Simulation summary

1. Au2Pb in Fd-3m, #227, +2.4% equibiaxial strain in (110): LDA (VWN) theoretical band gap 0.00 eV; vs experiment: unstrained Au2Pb (Fd-3m): band gap 0 eV (a metal, no gap)
2. Sc2Hf2Co4Ge7 in I4/mmm: GGA-PBE formation energy -0.59 eV/atom